{"formula": "NaAuThTe3 (sodium gold thorium telluride)", "sg": "Cmcm", "xc": "r2SCAN+rVV10", "abs(CQ) for Th [MHz]": 667, "highest nuclear quadrupole resonance frequency of thorium [MHz]": 197}
{"formula": "NaMg2CoH8 (sodium magnesium cobalt hydride)", "sg": "P-3m1", "xc": "r²SCAN", "abs(CQ) for Mg [MHz]": 8.91, "highest nuclear quadrupole resonance frequency of magnesium [MHz]": 2.67, "electric field gradient Vzz at Co [×10²¹ V/m²]": -0.18, "electric field gradient asymmetry η at the cobalt nucleus": 0.00, "abs(CQ) for Co [MHz]": 1.83, "highest nuclear quadrupole resonance frequency of cobalt [MHz]": 0.392}